DFT results

At the DD-r2SCAN level, the Co-C pair (Co_i–C_Si) in silicon (energetically preferred configuration in each charge state) (remark: the pair may not be bound) shows a relaxation volume for q = +1, EF at the VBM of -19.8 Å³, a relaxation volume ΔV_rel of the +1 charge state, Fermi energy at the conduction band edge of -22.5 Å³, a lower bound over defect orientations of the formation energy change per unit tensile biaxial strain in the (001) plane, charge +1, Fermi level at VBM of 149 meV/%, a max. slope of formation energy vs. (001) biaxial tensile strain across orientational variants of the defect, q = +1, EF = VBM of 166 meV/%, a dE_f/dε for uniaxial stress ∥ [110] (ε > 0 in tension, q = +1, EF = E_VBM, min. over orientations) of 70 meV/% and a strain coefficient of the formation energy (tension positive) for uniaxial loading along [110] with free lateral relaxation, most positive over orientations, charge +1, Fermi level at EV of 78 meV/%.
At the DD-PBE0 on HSE06 geometries level, C on O's site next to interstitial Li in alpha-quartz SiO2 (space group P3221) (charge 0, spin 1/2, about C1 symmetry, nucleus: Si with 3 O at 1.61 to 1.62 Å and 1 C at 1.83 Å, 1.83 Å from the atom with the most spin) (remark: the isotropic part lacks core polarization) shows a ²⁹Si a_iso of 48.8 MHz and an anisotropic ²⁹Si hyperfine constant b (A∥ = a + 2b) of -1.31 MHz.
According to r2SCAN ΔSCF on r2SCAN+rVV10 geometries, a C atom (bonded to 2 H, C and Al, and to Ti of the surface) of intact adsorbed AlEt3 on bare (101) surface of anatase TiO2 (surface concentration Γ = 0.86 nm⁻²) (remark: not checked against measurements; at best metastable, as a reacted form is lower) has a C 1s BE shift from C bound to 2 H, C and Al in gas-phase TEAl of -0.61 eV, a C 1s ΔBE (initial state) relative to C bonded to Al, C and 2 H in gaseous AlEt3 of 1.04 eV and a final-state (screening) contribution to the C 1s core-level shift relative to C bonded to 2 H, C and Al in gaseous AlEt3 of -1.65 eV.
According to transition-state theory on rev-vdW-DF2//r2SCAN+rVV10, the etch step (*C)3Si• + COF2(g) → (*C)3SiF + COF(g) (the dangling bond taking F from COF2) on 4H-SiC(0001), with one H on each top Si atom (0.98 nm² cell) (remark: r2SCAN+rVV10 missed its lab check on barriers; on the hexagonally stacked one of this polytype's two terraces; semilocal DFT tends to lower or remove radicals' barriers) has a log base 10 of the number of barrier crossings per second per open site from the gas at 25 °C and 1 Torr of -6.6, a log base 10 of the number of barrier crossings per second per open site from the gas at 250 °C and 1 Torr of -2.5, a log base 10 of the number of barrier crossings per second per open site from the gas at 600 °C and 1 Torr of 0.0, a log₁₀[k(25 °C)/s⁻¹] for reaction from the adsorbed complex of 1.8 and a log₁₀[k(250 °C)/s⁻¹] for reaction from the adsorbed complex of 6.5.
At the LAK on r2SCAN geometries level, an In atom (bonded to 5 O; 3.51 Å from the defect) at an O vacancy holding one H (charge -1; as H on metal; the missing O was bonded to 1 In, 1 Ga and 1 Zn; nearest metals Ga at 1.5 Å, In at 1.8 Å, Zn at 2.1 Å, In at 3.6 Å and In at 3.6 Å) in amorphous In-Ga-Zn-O (In:Ga:Zn = 2:1:1) (remark: such values missed their lab check, which had only other elements; a learned potential made the glass; it may ionize in a larger cell; metals trap two of the electrons, and in HSE06 such forms are almost never as stable as charge +1) shows a C_Q(¹¹⁵In) of 175 MHz.
At the r2SCAN meta-GGA level, an B interstitial at the Σ5 (310)/[001] symmetric tilt GB in CoSi2 (fluorite structure) (A = 0.89 nm² per solute) (remark: not checked against measurements; it's nearly two separate defects in one place; may depend strongly on the coverage; the host has moments that may be an artifact; the fracture surfaces are metastable) shows a free-surface segregation energy from its most stable form, which pushes one Co off its site into an interstice, in bulk CoSi2 (negative if bound) (solute at its most stable site on either fracture surface) of -1.09 eV.
According to rev-vdW-DF2, the reaction Pt(CH3)3(Cp)* → Pt(cyclo[CCHCHCHCH])(CH3)3* + H* on Si-terminated PtSi(011) (axes b < a < c) precovered with 3.8 N(CH3)2 per nm² (supercell area of 1.58 nm²) has a C-H separation at the saddle point for the dissociating bond of 1.52 Å, an imaginary frequency of the transition state (magnitude, rigid slab) of 1291 cm⁻¹, a net adsorbate charge at the transition state from Bader analysis of -0.58 e and a zero-point energy correction to the forward activation energy of -0.18 eV.
At the ωB97M-V//ωB97X-D3(BJ) level, the gas-phase dissociative ionization e⁻ + CrO2(OH)(OiPr) → CrO2(OH)⁺ + OiPr + 2 e⁻ (remark: not checked against measurements) shows a thermodynamic threshold energy at 0 K of 13.32 eV.
At the PBEsol (partly with r2SCAN force constants) + T-matrix and Boltzmann transport level, interstitial Co in wurtzite AlN (space group P63mc) (charge -1, no free-carrier scattering, 1e20 defects/cm³) (remark: the same calculation in r2SCAN missed its lab check on dopants that give free carriers; the defect's scattering is probably a little low; from a small supercell, whose images affect the defect strongly) shows a κL (⊥ c, 300 K) of 125 W/(m K) and a phonon thermal conductivity parallel to the c-axis at room temperature of 124 W/(m K).
At the r2SCAN meta-GGA level, a freestanding 0.68-nm-thick (111)-oriented thin film of cubic ScAl (space group Pm-3m, #221) (7 atomic layers thick, Al-terminated top and bottom, current in the [10-1] direction at 300 K, site-projected within atomic spheres) shows a relative contribution of atomic layer 1 from the top (aluminum) to the ballistic conductance of 5.3 %, a relative contribution of atomic layer 2 from the top (scandium) to the ballistic conductance of 30.7 %, a relative contribution of atomic layer 3 from the top (aluminum) to the ballistic conductance of 2.0 %, a relative contribution of atomic layer 4 from the top (scandium) to the ballistic conductance of 23.8 %, a relative contribution of atomic layer 5 from the top (aluminum) to the ballistic conductance of 2.0 % and a relative contribution of atomic layer 6 from the top (scandium) to the ballistic conductance of 30.8 %.
According to RPBE//r2SCAN+rVV10, the reaction O(surface) + Cl2(g) → 2 Cl(surface) + 1/2 O2(g) on initially clean monoclinic WO3(001) with 0.9 O per nm² each replaced by 2 Cl (1.08 nm² supercell) (remark: not checked against measurements) has a mean differential reaction energy over the range from zero to this coverage of 1.13 eV.
According to r2SCAN meta-GGA, a Zn atom (with a share of the trapped electrons; neighbours O at 2.02, 2.06 and 2.14 Å; nearest metal In at 2.59 Å; 3.03 Å from the defect) at an O vacancy holding one H (charge -1; as H on metal; the missing O was bonded to 1 In, 1 Ga and 1 Zn; nearest metals Ga at 1.8 Å, Zn at 2.1 Å, In at 2.6 Å, Zn at 3.0 Å and Ga at 3.2 Å) in amorphous In-Ga-Zn-O (In:Ga:Zn = 1:2:1) (remark: not checked against measurements; a learned potential made the glass; it may ionize in a larger cell; metals trap two of the electrons, and in HSE06 such forms are almost never as stable as charge +1; without the cell's charged background, about 0.2 eV higher per unit of positive charge; with the core hole its sign may differ) has an initial-state Zn 1s binding energy relative to the average for zinc in the defect-free film of 0.45 eV and a Zn 1s BE shift (initial state only, same atom, defective minus pristine) of -0.27 eV.
At the ωB97X-D3(BJ) level, the gas-phase reaction In(CH3)3 + HBr → In(CH3)2Br + CH4 shows a ΔS of reaction at 1 bar and 298 K of -18.0 J/(mol K) and a ΔZPE_rxn of 13.3 kJ mol⁻¹.
At the harmonic transition-state theory on r2SCAN+rVV10//rev-vdW-DF2 level, the reaction Ir(EtCp)(CO)2* + O* → Ir(CO)2* + cyclo[C(CH2CH3)(O)CHCHCHCH]* on Ir(111) precovered with 7.4 O per nm² (supercell area of 1.61 nm²) (remark: the same calculation in rev-vdW-DF2 missed its lab check on clean surfaces' barriers; the barrier may be too low, as DFT didn't follow the whole path; DFT didn't follow the whole path; may be too fast, as any rise to the separated fragments isn't counted) shows a log10 k_fwd (s⁻¹ per site, unit coverages) at 200 °C of -2.8, a log10 k_fwd (s⁻¹ per site, unit coverages) at 300 °C of 0.0 and a log10 k_fwd (s⁻¹ per site, unit coverages) at 400 °C of 2.0.
According to transition-state theory on rev-vdW-DF2 with r2SCAN+rVV10's prefactor, an isolated Na adatom on H-terminated Ge(100)-(2×1) (one H per dimer atom) (remark: the same calculation in r2SCAN+rVV10 missed its lab check on barriers; it lies within the top layers, so is no ordinary adatom; only a scale, as the barrier is under 3 kT) has a per-path rate constant for hopping in the lowest-barrier direction at 25 °C of 2.7e+11 s⁻¹, a per-path rate constant for hopping in the lowest-barrier direction at 100 °C of 4.1e+11 s⁻¹, a per-path rate constant for hopping in the lowest-barrier direction at 250 °C of 6.8e+11 s⁻¹ and a per-path rate constant for hopping in the lowest-barrier direction at 400 °C of 9e+11 s⁻¹.
At the HSE06 on r2SCAN geometries level, an O atom (bonded to 2 Ga and 1 Zn; 2.64 Å from the defect) at an O vacancy with one H 3.8 Å away (charge -1; as H on metal; the missing O was bonded to 3 Ga; the metals nearest to the vacant site are Ga at 1.4 Å, In at 2.1 Å, Zn at 2.4 Å, Ga at 3.3 Å and Ga at 3.4 Å) in amorphous In-Ga-Zn oxide (In:Ga:Zn = 1:3:2) (remark: such values missed their lab check; a learned potential made the glass; metals trap two of the electrons, and in HSE06 such forms are almost never as stable as charge +1) shows a C_Q(¹⁷O) of 4.98 MHz.
At the PBEsol ΔSCF on r2SCAN+rVV10 geometries level, a surface Au atom (bonded to 9 Au, and to Cl of the adsorbate; level with the adsorbate-free surface's top heavy atom; one of 3 alike) beside the adsorbed product of the step SiH2Cl2 → SiH2Cl* + Cl* on bare Au(111) (coverage 0.86 per nm²) (remark: its lab check passed, but had no case like this; the real surface's full reconstruction is left out; the product may have lower forms) shows an Au 4f7/2 core-level binding energy relative to EF (calibrated against one experimental peak) of 83.56 eV and an EB(Au 4f7/2) − EB(substrate Au 4f7/2) of -0.38 eV.
According to rev-vdW-DF2, SiH2I2_ad on the Si termination of tetragonal MoSi2(112) already bearing Cl adatoms at an areal density of 8.1 nm⁻² (supercell area of 1.24 nm²) (remark: the surface itself rearranges; the layer has a lower arrangement that the search missed; may include a further rebuilding of the surface) has a q_ads (Bader) of 0.04 e, an adsorbate-induced work function change of 0.07 eV and a highest harmonic vibrational frequency of the adsorbate of 2193 cm⁻¹.
According to LDA on rescaled PBEsol geometries, cobalt as a solute on the (100) face of cubic copper (space group Fm-3m, #225) (substitutional Co on a top-layer Cu site at the step foot of unreconstructed vicinal (9 -1 1), 11.4 Å wide terraces, one Co every 7.6 Å along the [011] step direction) has an atomic magnetic moment of cobalt of 1.1 Bohr magnetons.
At the HSE06 hybrid DFT level, an Se atom taking the place of an N dangling-bond atom backed by two Si and one Ga, near the interface of Si3N4 deposited on polar-face Al0.25Ga0.75N (1.3 Å inside a-Si3N4, from interface 1, the metal face (0001) of Al0.25Ga0.75N against Si3N4) (remark: one site in one model; the defect moves or rebonds away from this site) shows a net magnetic moment (spin only) in charge state +2 of 0.00 Bohr magnetons, a distance from the Se atom to its nearest bonded neighbor, N, in the +2 charge state of 1.927 Å and a q_IAO(Se), charge state +2 of 0.26 e.
At the r2SCAN molecular dynamics level, one impact of a neutral 50 eV Ar atom on bare monoclinic HfO2(-111) slab (incident at 75° from the normal, on a line that passes 0.52 Å from O at the top and 1.84 Å from Hf 0.9 Å below the top, slab at 0 K, depths below the host's highest atom, negative above it) (remark: one trajectory, not a mean) shows a slab KE at t = 25.9 fs of 0.00 eV, a slab KE at t = 30.1 fs of 0.00 eV, a slab KE at t = 46.9 fs of 0.16 eV, a slab KE at t = 57.9 fs of 7.70 eV, a slab KE at t = 61.3 fs of 12.15 eV and a slab KE at t = 86.9 fs of 17.52 eV.
According to r2SCAN+rVV10, the etch step *Ni + *Cl → NiCl(g) (the Ni is an adatom, and takes Cl from the terrace) on Ni(111) + 1.2 Cl nm⁻² (terrace) (0.83 nm² supercell) (remark: not checked against measurements; a higher saddle may lie on the way) has a forward activation energy of 0.17 eV and a transition-state energy relative to the adsorbed products of 0.09 eV.
According to PBEsol on r2SCAN+rVV10 geometries, the TiN/Al0.67Sc0.33N/TiN stack in short circuit ((0001)-oriented wurtzite film, Ti-terminated (111) electrodes) (8 cation planes thick, ordered alloy with zigzag chains of the rarer cation, rock-salt TiN strained to fit the film, single domain, with Al in place of the metal of the electrode's first plane at its top interface, polarized toward the top interface) (remark: the same calculation in HSE06 missed its lab check; the electrode is strained by up to 5.6%) has a φBn at the interface where P points from the electrode into the film of 0.49 eV, a Φn (P pointing toward the interface) of 1.32 eV, a Schottky barrier for holes ΦBp (P away from the contact) of 2.40 eV and a hole barrier height for polarization directed toward the interface of 1.57 eV.
According to r2SCAN+rVV10, an O atom (in a molecule with no bond to the surface; bonded to C and Si) of intact adsorbed SiMe3(OMe) on Ru(0001)-(2×2) with 0.25 ML of O in hcp sites (surface concentration Γ = 0.99 nm⁻²) has a d(O–C) of 1.43 Å, a d(O–Si) of 1.68 Å and a perpendicular height above the outermost heavy atom of the adsorbate-free substrate of 1.5 Å.
According to HSE06 on r2SCAN geometries, an O atom (bonded to 3 In and 1 Zn at 1.97 to 2.34 Å) in amorphous In-Ga-Zn-O (In:Ga:Zn = 3:1:1) (defect-free quenched configuration #6) (remark: such values missed their lab check; a learned potential made the glass) has a C_Q(¹⁷O) of -1.49 MHz.
According to HSE06 hybrid DFT, O-site N near the a-HfO2/a-InGaZn4O7 interface (0.8 Å deep in the a-InGaZn4O7 layer measured from interface 2, bonded to 1 Hf, 1 In and 2 Zn) (remark: one site in one model; a metastable level; the glass itself may hold the carrier; includes a wider rearrangement of the stack; not converged with the cell's size; this method missed its lab check; includes rebonding) has an ε_vert(+2→+3) − E_VBM(a-InGaZn4O7) of 0.28 eV, a relaxation energy after the vertical transition from charge +2 to +3 of 1.80 eV and a 1D configuration coordinate offset ΔQ, charge states +3/+2 of 20.0 amu^½ Å.
According to HSE06 on r2SCAN geometries, interstitial Ni at the threading edge (a-type) dislocation in GaN (space group P63mc) (Burgers vector 1/3⟨11-20⟩, line along [0001], glide plane (1-100), core structure: 5/7 ring, one defect per 10.4 Å of line) (remark: the same calculation in r2SCAN missed its lab check in Si; relaxed with another moment than in these methods) has an Eb to the dislocation, attraction positive, EF − E_VBM = 51% of Eg, q = 0 at the core and +1 in the bulk of 3.85 eV.
At the harmonic transition-state theory on optB88-vdW//rev-vdW-DF2 level, the reaction Ni(dmap)2* + H* → Ni(dmap)* + Hdmap* on Al-terminated Ni2Al3(10-11) (Hdmap: 1-dimethylamino-2-propanol, dmap: 1-dimethylamino-2-propoxide) (remark: the same calculation in rev-vdW-DF2 missed its lab check on barriers; the barrier may be far too high, as the path may not begin at the reactant's lowest pose; an earlier saddle may be higher) shows a log10 k_fwd (s⁻¹ per site, unit coverages) at 200 °C of -6.9, a log10 k_fwd (s⁻¹ per site, unit coverages) at 300 °C of -3.4, a log10 k_fwd (s⁻¹ per site, unit coverages) at 400 °C of -0.9 and a log10 of the reverse rate constant in s⁻¹ at 300 °C, per site at unit coverages of 5.1.
At the ωB97M-V/SMD//B3LYP-D4 level, cleavage of the Sn–O bond of Sn(OH)3–OSi(OH)3, a molecular model of tin silicate, by HF together with H3O⁺ in water (3 more waters included explicitly, 1 mol dm⁻³ etchant with its components already associated, metal first takes up the new ligand) (remark: this method missed its lab check; the change with temperature is unreliable; the metal has fewer neighbors than in many solids, so may react far more easily than its film; the metal may hold too few waters; ωB97M-V's barriers on metals are below measured ones; forms with a further bridge, which can be much lower, were left out) shows a Δ‡G at 80 °C (greatest increase from the reactants or any preceding local minimum) of 62.5 kJ mol⁻¹ and a common logarithm of the transition-state theory (TST) rate per bond per second with 1 molar pre-associated etchant at 80 °C of 3.6.
According to r2SCAN meta-GGA, the P-N pair (P_Si–N_O) in tetragonal hafnium silicate (space group I41/amd, #141) (charge state 0, Cs symmetry) has a bond length r(N–P) in the defect centre of 1.553 Å and a net spin magnetic moment of 0 Bohr magnetons.
According to optB86b-vdW on r2SCAN geometries, Ir replacing Al (Ir_Al) in tetragonal niobium trialuminide (space group I4/mmm, #139) (lowest-energy inequivalent site, rich limits bounded by the elemental phases or spontaneous vacancy formation, competing compounds not considered) (remark: not checked against measurements) has a heat of solution of bulk iridium at the Nb-rich limit of -0.42 eV and a heat of solution of bulk iridium at the Al-rich limit of 0.14 eV.
According to r2SCAN on HSE06 geometries, Hg replacing Ge (Hg_Ge) in rutile germania (space group P42/mnm, #136) (charge +1, spin 1/2, about D2h symmetry, nucleus: Ge with 6 O at 1.84 to 1.92 Å, 2.96 Å from the atom with the most spin, mean of 2 alike) has a CQ(⁷³Ge) of -19.9 MHz and a Voronoi spin population of the atom of 0.000 electrons.